Simulation summary

When a free-standing 2D crystal of BiSb₃Se₃Te₃ in Pm (1L) is calculated with HSE06@PBE, the calculated band gap is 1.14 eV.
We ran PBE on a (100) slab of NiCo₂Si₆ in I4/mmm (slab thickness = 3.8 Å) (remark: doubtful: it includes the strain energy of another functional's geometry) and found that its γ_surf is 1.48 J/m².
We ran PET-MAD-S 1.6 (machine-learned potential) on a (112̄0) slab of HgCdTe₂ in P3m1 (slab thickness = 9.2 Å) and found that its γ_surf is 0.20 J/m².
When a silicon substitutional on nitrogen in wurtzite InN in P6₃mc (-1.5% (0001) epitaxial strain, dopant fraction 1/18) is calculated with LDA (remark: doubtful), the M_tot per cell is 0.000 Bohr magnetons and the maximum site-projected spin moment is 0.000 Bohr magnetons.
We ran vdW-DF-C09 on a (0001)-oriented film of Sn₂Hf (approximately 13 Å thick, with In on the outermost Sn sites) and found that its work function φ is 3.70 eV.
We ran PET-OMAD-S (machine-learned potential) on Ga₂NP in P3m1 and found that its atomic volume is 15.5 Å^3/atom.
When Nb₄TaN₅ in Amm2 is calculated with r2SCAN, the cell parameter a is 2.879 Å, the b is 2.951 Å and the lattice parameter c is 25.55 Å.
When PdNiGeSi in Pmm2 is calculated with PET-OMat-S (machine-learned potential), the lowest optical-branch frequency at the BZ center (negative for an imaginary mode) is 102.4 cm-1.
We ran PBE+U on a nitrogen substitutional on oxygen in FeCdO₂ in R3̄m (x_N = 12.5%) and found that its density of states within about 0.4 eV of the Fermi energy is 0.230 states/eV per atom, its spin polarisation of the electronic states near the Fermi level is -91.90 %, its M_tot per cell is 17.08 Bohr magnetons and its maximum site-projected spin moment is 3.838 Bohr magnetons.
We ran PBE on a (100) slab of h-Al₂Ti (slab thickness = 3.9 Å) and found that its work function φ is 3.79 eV.
We ran PBE on CdHgZnS3 in Cm and found that its harmonic average of the effective mass of holes over crystal directions is 0.216 m_0, its G_VRH is 20.73 GPa, its Young's modulus E in the Hill approximation is 55.46 GPa, its isotropic Poisson ratio (VRH) is 0.338 and its speed of sound (longitudinal, polycrystalline) is 3.950 km s⁻¹.
When ZnCoFeCr in F4̄3m is calculated with PBEsol, the atomic volume is 12.0 Å^3/atom.